Compound & Symmetry & Case & Method & Result \\
\hline
Mg4Pt5Cu & P4/mmm & - & optB88-vdW & density of states within about 0.2 eV of the Fermi level 0.259 states/eV per atom \\
AlAgCoTi & P4mm & - & DFT (PBEsol) & elastic Debye temperature 385.5 K \\
CeRu2Ge2 & I4/mmm & neutral Ge-on-Ru antisite, 25-atom cell & AM05 & density of states within about 0.4 eV of the Fermi level 1.876 states/eV per atom; spin polarisation near the Fermi level 11.59 %; net spin moment of the cell 0.802 μB; largest spin moment on one atom 0.154 μB \\
Ti4AuAg & P4/mmm & neutral Au-on-Ti antisite (next to 4 Au and 8 Ti), 24-atom cell & r2SCAN meta-GGA & mean outward shift of the defect site's first shell of neighbours 0.024 Å; largest shift of a host atom 0.059 Å \\